Computed values

According to TASK, an O vacancy with 2 N in place of 2 O beside it near the interface of monoclinic HfO2(001) on amorphous SiO2 (0.2 Å from interface 1, on the monoclinic HfO₂ side) (remark: one site in one model; a metastable level in HSE06; involves a charge at which two N have bonded as N2 or its anion; a nearby site is lower; a lower state of another sort isn't counted; the defect moves or rebonds away from this site; includes a wider rearrangement of the stack; the same calculation in HSE06 missed its lab check) has a transition level above valence band of monoclinic HfO2 (+4/+3) of 1.41 eV.